| Crystal | Symmetry | Theory | Wavelength (dip in reflectance) [nm] | Reflectance (dip in reflectance) [%] |
|---|---|---|---|---|
| Sr<sub>3</sub>Pt<sub>8</sub>Sn | R3m | r²SCAN | 740 | 52 |
| Sr<sub>2</sub>Mg<sub>3</sub>GaSn<sub>4</sub> | P-4m2 | r²SCAN | 560 | 48 |